{"formula": "F-43m InP containing 6.1×10²⁰ cm⁻³ of Tl_In defects (3.12% of In sites)", "case": "periodic impurity array (q = 0), undoped r2SCAN+rVV10 latt. params., w/o SOC", "xc": "LAK on r²SCAN geometries", "remark": "not checked against measurements", "dopant scattering strength for electrons 0.90 eV from the band edge at scattering vector 0.93 Å⁻¹, as rms matrix element times cell volume [eV Å³]": 120}
{"formula": "F-43m GaP containing 7.7×10²⁰ cm⁻³ of Te_P defects (3.12% of P sites)", "case": "periodic dopants in charge state q = 0, undoped lattice parameters from r2SCAN, w/o SOC", "xc": "HSE06 on r²SCAN geometries", "remark": "not checked against measurements", "dopant scattering strength for electrons 0.03 eV from the band edge at scattering vector 1.15 Å⁻¹, as rms matrix element times cell volume [eV Å³]": 110}
{"formula": "heavily In-doped α-Ga2O3 (R-3c), [In] = 6.5×10²⁰ cm⁻³ (1.56% of Ga sites)", "case": "periodic dopants in charge state q = 0, undoped lattice parameters from r2SCAN, w/o SOC", "xc": "r²SCAN", "remark": "not checked against measurements", "dopant scattering strength for electrons 1.04 eV from the band edge at scattering vector 0.59 Å⁻¹, as rms matrix element times cell volume [eV Å³]": 24}
{"formula": "F-43m BP with [Ge_B] = 1.3×10²¹ cm⁻³ (3.12% of B sites)", "case": "periodic dopants in charge state q = 0, undoped lattice parameters from r2SCAN, w/o SOC", "xc": "r²SCAN", "remark": "not checked against measurements", "dopant scattering strength for electrons 0.04 eV from the band edge at scattering vector 0.69 Å⁻¹, as rms matrix element times cell volume [eV Å³]": 10}
{"formula": "InGaZnO4 (space group R3m) with 1% H substitution on the O sublattice (4.9×10²⁰ cm⁻³)", "case": "Ga and Zn on distinct layers, neutral supercell dopants, site coordinated by 1 Ga + 3 Zn, host r2SCAN lattice constants, SOC neglected", "xc": "r²SCAN", "remark": "not checked against measurements", "dopant scattering strength for electrons 0.80 eV from the band edge at scattering vector 0.50 Å⁻¹, as rms matrix element times cell volume [eV Å³]": 120}
{"formula": "InGaZnO4 (R3m) with Br on 2.78% of the O sites (1.4×10²¹ cm⁻³)", "case": "crystal with Ga and Zn in separate layers, periodic array of neutral dopants, site beside 1 Ga and 3 Zn, at the undoped r2SCAN lattice, site symmetry m, no spin-orbit coupling", "xc": "TASK on r²SCAN geometries", "remark": "not checked against measurements", "dopant scattering strength for electrons 1.51 eV from the band edge at scattering vector 0.73 Å⁻¹, as rms matrix element times cell volume [eV Å³]": 33}
{"formula": "AlN (P63mc) with As on 2.78% of the N sites (1.3×10²¹ cm⁻³)", "case": "periodic array of neutral dopants, at the undoped r2SCAN lattice, no spin-orbit coupling", "xc": "LAK on r²SCAN geometries", "remark": "not checked against measurements", "dopant scattering strength for electrons 0.80 eV from the band edge at scattering vector 0.63 Å⁻¹, as rms matrix element times cell volume [eV Å³]": 82}
{"formula": "F-43m InP containing 6.1×10²⁰ cm⁻³ of Sb_P defects (3.12% of P sites)", "case": "periodic impurity array (q = 0), undoped r2SCAN+rVV10 latt. params., w/o SOC", "xc": "LAK on r²SCAN geometries", "remark": "not checked against measurements", "dopant scattering strength for electrons 0.90 eV from the band edge at scattering vector 0.93 Å⁻¹, as rms matrix element times cell volume [eV Å³]": 57}